Simulation summary

At the PBE level, trigonal ordered ZnSe0.5Te0.5 (space group P3m1, trigonal) shows an electron effective mass m* of 0.08 mₑ. At the GLLB-SC level, orthorhombic ordered In0.75Ga0.25P (space group Amm2, orthorhombic) (+0.75% (001) biaxial strain) shows an electron effective mass m* of 0.10 mₑ.